## ordered Cd0.5Zn0.5S (Ima2, No. 46), -1.5% biaxial strain in the (100) plane
DFT (PBE) results
harmonic mean of the directional hole effective masses: 0.374 m₀
E_strained − E_unstrained: 3.760 meV atom⁻¹
mean in-plane stress σ∥ (positive = tensile): -1.577 GPa

## titanium tantalum nitride (TiTaN2) (I41/amd, No. 141)
DFT (PBE) results
theoretical density: 10.45 g/cc
average nearest-neighbor distance: 2.149 Å
lattice constant a: 4.339 Å
c: 8.676 Å
min. NN distance for Ti: 2.143 Å

## cubic TiBaO3
TASK results
calculated minimum direct band gap: 2.676 eV
observed: band gap = 3.41 eV (thermal gap from high-temperature equilibrium conductivity (above 600 C), conductivity minimum vs PO2)

## intermetallic MnVBi2 (P-3m1, No. 164)
DFT (LDA) results
remark: doubtful: it includes the strain energy of another functional's geometry
heat of formation: 0.5 eV atom⁻¹

## cubic ZrN
DFT (r2SCAN) results
remark: without LO-TO splitting
ω_max(Γ): 489 1/cm

## intermetallic Sr3MgNi14 (R3m, No. 160)
DFT (PBE) results
lattice constant a: 5.042 Å
c: 35.86 Å

## bismuth aluminum oxide (Bi3AlO6) (R3, No. 146)
HSE06@PBE results
calculated minimum direct band gap: 3.598 eV

## Al6TeO12 (R-3, No. 148)
PET-OMat-S+D3(BJ) (machine-learned potential) results
incompressibility: 219 GPa